Computed values

La4YAu5 (P4/mmm), (101) surface, 14.4 Å film by BEEF-vdW → density of states within about 0.2 eV of the Fermi energy 0.919 states/eV per atom
Pd2Al (I4/mmm), (001) surface, 14.8 Å film by HSE → electron work function 4.76 eV
cotunnite HfO2 (Pnma), Co substituting for Hf, 25% Co by rSCAN (remark: doubtful: the cells may be in different spin or electronic states, so their differences needn't come from the stated change) → theoretical maximum bandgap in the neighbourhood of the Fermi energy 1.866 eV, theoretical occupied-unoccupied gap 0.527 eV [measured: undoped HfO2 (monoclinic, P21/c): band gap 5.7 eV]
GaIn2PSb2(100) (I-4m2, no. 119), 6.6 Å thin film by DFT-LDA (remark: doubtful: it includes the strain energy of another functional's geometry) → γ_surf 0.66 J/m^2
IrGaO4 (I41md) by r²SCAN → formation enthalpy -1.35 eV atom⁻¹
Pt2TiS5Se (P3m1, no. 156), I substituting for Se (I_{Se}), site fraction 1/4 by rVV10 → energy of substitution -0.11 eV
CdAg2SiS2Se2(110) (Fmm2, no. 42), 14.1 Å thin film by PBEsol+D3 → theoretical lowest direct bandgap 0.647 eV
ordered Cs0.5Rb0.5Li2Sb (Pmm2, no. 25), neutral Sb vacancy (V_{Sb}) (site 2 of 2), calculated in a cell of 32 atoms by HSE → largest local spin magnetic moment μ_spin 0.033 μB
Be3Ba3As2PH3 (R3, no. 146) by HSE → theoretical Eg 2.13 eV
Al3Co2(10-11) (R-3m, no. 166), 7.1 Å thin film by HSE → electron work function 4.16 eV
TaTi2Si6 (C222, no. 21), Hf substituting for Ta (Hf_{Ta}), site fraction 1/4 by r²SCAN+SOC (remark: doubtful: it includes the strain energy of another functional's geometry) → energy of substitution 0.35 eV
TiW2NbO8 (Pmmm), neutral W vacancy (site 2 of 2), 36-atom cell, from the pure elements by PET-MAD-S 1.6 (machine-learned potential) → ΔEf -0.68 eV
La3In2Ge, (10-10) film, about 9 Å thick (on the ordered crystal's own axes) by GGA-PBEsol → a-axis lattice constant 5.377 Å, cell parameter along the b axis 6.670 Å, mean distance to the closest neighbouring atom 3.108 Å, separation of the outermost nuclei along the surface normal 7.614 Å
Pd5Y2Ge2 (P4/mmm, no. 123) by GGA-PBEsol → mean atomic volume 17.3 A^3/atom
HfZrSe3Te (P-3m1), neutral Se vacancy (site 1 of 3), 36-atom cell, from the pure elements by MACE-MPA-0 (machine-learned potential) (remark: doubtful: it includes the strain energy of another functional's geometry) → ΔEf 2.95 eV
Zr3Lu4O12 (P-1, no. 2) by PBE0 → theoretical maximum bandgap in the neighbourhood of the Fermi energy 6.647 eV, theoretical occupied-unoccupied gap 6.647 eV
Gd5Sb3 (P63/mcm) by GGA-PBEsol → density of states within about 0.4 eV of the Fermi energy 2.294 states/eV per atom, spin polarization near the Fermi level -74.41 %, largest local spin magnetic moment μ_spin 7.272 μB
Ba5As2(001) (C2/c, no. 15), 8.6 Å thin film by r²SCAN → density of states within about 0.2 eV of the Fermi energy 0.780 states/eV per atom
SnWTaHf (Pm, no. 6) by r²SCAN → theoretical Eg 0.00 eV
La2AgZn4Ge3 (C222), Sn substituting for Ge (4-fold site), 1 in 9 by r²SCAN → density of states within about 0.4 eV of the Fermi energy 0.257 states/eV per atom
AlO (I4/mmm) by r²SCAN → a-axis lattice constant 3.504 Å, c 8.291 Å, ρ_calc 2.804 g/cm³, mean distance to the closest neighbouring atom 1.916 Å, mean interatomic distance between aluminum and its 4 nearest neighbouring atoms 1.916 Å
orthorhombic BeSiN2 (Pna21), Cr substituting for Si, 1 in 8 by PBEsol+DMFT → largest long-lived d-shell local moment in the paramagnetic state 1.979 μB, largest instantaneous d-shell magnetic moment 2.376 μB
cubic cesium sodium iron chloride(110), 14.5 Å thin film by r²SCAN → VBM depth below vacuum 6.66 eV
Pd2Ca3 (P4/mbm, no. 127), neutral Pd vacancy (V_{Pd}), 30-atom supercell, Ca-rich conditions by HSE (remark: doubtful: it includes the strain energy of another functional's geometry) → ΔEf 0.06 eV
Pt3Te8 (R-3), neutral Pt vacancy, 33-atom cell by r²SCAN → density of states within about 0.4 eV of the Fermi energy 0.452 states/eV per atom
AlIn4CuSe8 (P-42m, no. 111), S substituting for Se (S_{Se}) (next to 1 Cu and 2 In), site fraction 1/16 by DFT-LDA → theoretical maximum bandgap in the neighbourhood of the Fermi energy 0.207 eV, theoretical occupied-unoccupied gap 0.207 eV
Co2CsS2(100) (I4/mmm, no. 139), 3.7 Å thin film by GGA-PBEsol → magnetization M 0.20 μB/atom
Ta3Al (Pm-3n), Zr substituting for Ta, 1 in 24 by SCAN+rVV10 → density of states within about 0.4 eV of the Fermi energy 1.132 states/eV per atom
MoW2Nb2(110) (Fmm2, no. 42), 6.5 Å thin film by HISS (remark: doubtful: it includes the strain energy of another functional's geometry) → γ_surf 3.63 J/m^2
Hf3S2SeTe3 (R3, no. 146) by optB88-vdW (remark: doubtful: it includes the strain energy of another functional's geometry) → formation enthalpy -1.29 eV atom⁻¹
ZrSb (Cmcm), (010) surface, 10.4 Å film by mTASK → electron work function 4.13 eV
TiRu3Al2 (Cmmm), (010) surface, 19.0 Å film by HSE (remark: doubtful: it includes the strain energy of another functional's geometry) → γ_surf 2.30 J/m^2